DFT results

## tin titanium bromide (SnTiBr6) [C2/m]
PET-OMat-S+D3(BJ) (machine-learned potential) results
energy of formation: -1.26 eV per atom

## SnMgSeTe [P3m1]
rVV10 results
energy of formation: -0.54 eV per atom

## Zr-Nb-Mn compound ZrNbMn2 [I4_1/amd], ferromagnetic configuration
BEEF-vdW results
remark: doubtful: it includes the strain energy of another functional's geometry
energy of formation: -0.10 eV per atom

## titanium iridium boride (TiIr2B4) [Immm]
LDA results
remark: doubtful: it includes the strain energy of another functional's geometry
energy of formation: -0.53 eV per atom